{"formula": "PtSnS", "sg": "P213", "case": "neutral Sn vacancy", "xc": "r2SCAN+rVV10", "ΔM_tot per vacancy [μB]": 0.01}
{"formula": "manganese silicide Mn3Si", "sg": "Fm-3m, no. 225", "case": "transition: Curie", "xc": "r2SCAN", "energy of the disordered local moment (DLM) state above the ordered state [meV per spin]": 57, "proportion of spin magnitude preserved under magnetic disorder [%]": 101, "P(spin-disordered) − P(spin-ordered) [GPa]": -0.8}